crystal  symmetry  system  functional  remark  result
Sn2As2Se5  P-3m1  P-3m1 order with 0% unlike pairs  HSE06  -  theoretical energy band gap 0.00 eV
LaMnTiSn2  I-4m2  -  r2SCAN  doubtful  minimum optical phonon frequency ω_min at the Γ point (imaginary modes negative) 59.62 1/cm
hexagonal Ti4InO3  P63/mmc, no. 194  -  SCAN  doubtful: it includes the strain energy of another functional's geometry  formation energy per atom -2.02 eV atom⁻¹
orthorhombic Hf2ZrPd4Ge2Si2  Immm, no. 71  -  r2SCAN+rVV10  -  formation energy per atom -0.87 eV atom⁻¹
monoclinic Cu2InAlO4  P2/m, no. 10  -0.5% (100) biaxial strain  SevenNet-l3i5 (machine-learned potential)  -  cell volume per atom 12.1 Å³/atom
orthorhombic VNiGe  Pnma, no. 62  -  BEEF-vdW  doubtful: it includes the strain energy of another functional's geometry  formation energy per atom -0.29 eV atom⁻¹
orthorhombic NaAgIn2Se4  Aem2, no. 39  -  PBEsol  -  formation energy per atom -0.52 eV atom⁻¹
cubic HfNi2Sb  Fm-3m, no. 225  -  SevenNet-0 (machine-learned potential)  -  C11 152.1 GPa; C12 173.0 GPa; C44 22.08 GPa
HfScAl  P63/mmc  -  PBEsol  -  electronic density of states near the Fermi level (within about 0.2 eV) 1.525 states/eV per atom; shear modulus (VRH average) 42.22 GPa; Hill Young's modulus EH 110.1 GPa; C11 153.2 GPa; C12 97.65 GPa; C13 45.44 GPa
SeOCl2  P21/m  at 2 GPa  r2SCAN+D3(BJ)  -  maximum first-shell Se–neighbour separation r_max 1.609 Å; change in cell volume -11.97 %
trigonal RuAgCo  P3m1, no. 156  -  PBEsol  -  crystal density 10.90 g/cc; average nearest-neighbor distance 2.600 Å; lattice constant a 2.682 Å; c-axis lattice parameter 13.10 Å; mean distance between the silver site and the 12 closest atoms 2.717 Å
cubic FePd7  Fm-3m, no. 225  -  r2SCAN  -  cell volume per atom 14.7 Å³/atom